DFT results

compound; space group; system; method; remark; result
hexagonal Sr₂NiCuP₂; P6̄m2; -; WC; -; DOS near EF (about ±0.2 eV) 0.400 states/eV per atom
monoclinic FeCr₂S₄; C2/m; (001)-plane biaxial strain: -1.6%; OFR2; -; DOS near EF (about ±0.2 eV) 0.632 states/eV per atom
monoclinic Mo₃Ir; P2/m; -; r²SCAN+SOC; -; "DOS near EF (about ±0.2 eV) 0.930 states/eV per atom; average Fermi velocity 4.050 10⁵ m/s"
cubic AuNi; Pm3̄m; -; LDA; -; "DOS near EF (about ±0.2 eV) 1.355 states/eV per atom; average Fermi velocity 2.566 10⁵ m/s"
tetragonal Ru₂CuNi; P4mm; -; HSE06; -; "DOS near EF (about ±0.2 eV) 0.844 states/eV per atom; average Fermi velocity 4.531 10⁵ m/s"
tetragonal AgO; P4₂/mmc; -; HSE06; -; "DOS near EF (about ±0.2 eV) 0.294 states/eV per atom; average Fermi velocity 4.835 10⁵ m/s"
rhombohedral VO; R3̄m; -; WC; -; "DOS near EF (about ±0.2 eV) 0.706 states/eV per atom; average Fermi velocity 4.564 10⁵ m/s"
TiNb2CN2; P-3m1; -; HSEsol; -; DOS near EF (about ±0.2 eV) 0.353 states/eV per atom
tetragonal Ta₂MoLi; P4/mmm; lattice fixed to that of Ta₂MoZn; HSE06; -; "DOS near EF (about ±0.2 eV) 0.638 states/eV per atom; average Fermi velocity 4.658 10⁵ m/s"
rhombohedral CuZnSn₂O₆; R3; -; TASK; doubtful: the cell's symmetry or starting geometry may have kept it from a lower structure; "DOS near EF (about ±0.2 eV) 0.430 states/eV per atom; spin polarization near EF -100 %"
GeCu3; P63/mmc; -; HSEsol; -; DOS near EF (about ±0.2 eV) 0.216 states/eV per atom
tetragonal TaIrCu₂; I4/mmm; -; r²SCAN; -; "DOS near EF (about ±0.2 eV) 0.471 states/eV per atom; average Fermi velocity 4.922 10⁵ m/s; polarization-averaged intraband plasma energy 5.542 eV; bare in-plane plasma frequency ωp,ab 6.327 eV; ωp ∥ c 3.475 eV; direction-averaged ρλ 10.31 10⁻¹⁶ Ω m²"
cubic ScHfW₄; F4̄3m; -; PBEsol; -; "DOS near EF (about ±0.2 eV) 0.643 states/eV per atom; G_VRH 85.37 GPa; VRH Young's modulus 226.3 GPa; C11 308.1 GPa; C12 169.8 GPa; C44 98.29 GPa"
tetragonal LaPtBi₂; P4/nmm; -; LDA; -; DOS near EF (about ±0.2 eV) 0.678 states/eV per atom
tetragonal Ir₅LiAl₄; P4/mmm; -; LAK; -; DOS near EF (about ±0.2 eV) 0.239 states/eV per atom
MgLaCuGa2; I-4m2; -; SOGGA11; -; DOS near EF (about ±0.2 eV) 0.484 states/eV per atom
FeB-type HfSi; Pnma; sheared by +3.38% between the [010] and [100] axes; PBEsol; -; "DOS near EF (about ±0.2 eV) 0.224 states/eV per atom; strain energy 9.349 meV/atom; tangential stress 5.312 GPa"
Mn2CoZn; P4mm; at 10 GPa; LAK; -; "DOS near EF (about ±0.2 eV) 0.791 states/eV per atom; average Fermi velocity 2.204 10⁵ m/s; spin polarization near EF -22.99 %; maximum atom-resolved spin moment 3.415 μ_B"
monoclinic ScPdAu₄; C2/m; -; r²SCAN; -; "DOS near EF (about ±0.2 eV) 0.424 states/eV per atom; polarization-averaged intraband plasma energy 4.487 eV; direction-averaged ρλ 14.96 10⁻¹⁶ Ω m²"
orthorhombic NbTi; Cmmm; lattice fixed to that of NbAl; PBEsol; -; "DOS near EF (about ±0.2 eV) 1.678 states/eV per atom; average Fermi velocity 3.587 10⁵ m/s; polarization-averaged intraband plasma energy 6.827 eV; direction-averaged ρλ 4.719 10⁻¹⁶ Ω m²"
orthorhombic Cu₂SnTe₃; Imm2; (001) in-plane biaxial strain of +1.6%, no out-of-plane cell relaxation; r²SCAN-L; -; DOS near EF (about ±0.2 eV) 0.126 states/eV per atom
trigonal TiMo₂CN₂; P3m1; -; HSE06; doubtful: the cells may be in different spin or electronic states, so their differences needn't come from the stated change; DOS near EF (about ±0.2 eV) 0.169 states/eV per atom
tetragonal Sr₃MgAg₂; P4/mmm; -; AM05; -; DOS near EF (about ±0.2 eV) 0.857 states/eV per atom
tetragonal TaNb₂Si₂; P4/mbm; -; HSE06; -; DOS near EF (about ±0.2 eV) 0.460 states/eV per atom
orthorhombic TaNb₄Mo; Cmmm; uniaxially strained by +2% along [100]; vdW-DF3-opt2; -; DOS near EF (about ±0.2 eV) 1.216 states/eV per atom
SrIrGe3; I4mm; on the lattice of SrNiGe3; r²SCAN+rVV10; -; DOS near EF (about ±0.2 eV) 0.311 states/eV per atom
orthorhombic Hf₄CN; Cmmm; -; LDA (VWN); -; DOS near EF (about ±0.2 eV) 0.507 states/eV per atom
cubic PdAg₇; Fm3̄m; -; HSE06; -; DOS near EF (about ±0.2 eV) 0.202 states/eV per atom
tetragonal Pt₄GaGe; P4/mmm; -; HSE12s+SOC; -; DOS near EF (about ±0.2 eV) 0.138 states/eV per atom
rhombohedral BaCaPdCd; R3m; -; HSE06; -; "DOS near EF (about ±0.2 eV) 0.574 states/eV per atom; average Fermi velocity 4.726 10⁵ m/s; C11 36.48 GPa; C12 37.08 GPa; C13 14.28 GPa; C33 26.10 GPa"
MgRuGa; Pmmm; -; HSE06; -; "DOS near EF (about ±0.2 eV) 0.324 states/eV per atom; average Fermi velocity 7.405 10⁵ m/s; G_VRH 56.25 GPa; VRH Young's modulus 144.1 GPa; VRH Poisson's ratio 0.281; speed of sound (longitudinal, polycrystalline) 5.539 km/s"
La2InTe; P4/mmm; -; LDA; -; "DOS near EF (about ±0.2 eV) 0.752 states/eV per atom; average Fermi velocity 3.470 10⁵ m/s"